## Hf4CN3 (Pmmm)
TM results
density of states within about 0.2 eV of the Fermi level: 0.286 states/eV per atom